Simulation summary

formula  symmetry  case  functional  remark  Fermi-contact hyperfine coupling a for silicon-29 [MHz]  axial component b of the ²⁹Si hyperfine tensor (A∥ = a + 2b) [MHz]
4H-silicon carbide  No. 186  Sc_Si-Fᵢ, 4H polytype, charge +1, spin 1/2, on the quasi-cubic site of Si, about Cs symmetry, nucleus: Si with 4 C at 1.87 to 1.89 Å, 1.87 Å from the atom with the most spin, mean of 2 alike  PBEsol on HSE06 geometries  the isotropic part lacks core polarization  16.0  -0.76